First-principles data

Crystal, Space group, System, Functional, Remark, Result
HfZr2, P6/mmm, -, r2SCAN+D3(BJ)-ATM, -, average volume per atom 22.4 Å3/atom
(10-11)-oriented Fe4Ni surface, "R-3m, no. 166", 4.2 Å slab, r²SCAN, -, workfunction 4.37 eV
(001)-oriented SrOsO3 surface, "C2/m, no. 12", 4.1 Å slab, r2SCAN+rVV10, -, ionization energy 4.03 eV
MgTaVO6, "Cm, no. 8", -, GGA-PBEsol, doubtful: two programs disagree under PBEsol, reciprocal of the direction-averaged inverse hole effective mass 2.114 m_e